Sr2Sc2Ag2Te3Se3 [Amm2]; HSE06 (remark: doubtful: it includes the strain energy of another functional's geometry); formation energy referenced to the Cmcm phases of SrScAgTe₃ and SrScAgSe₃ 16.31 meV atom⁻¹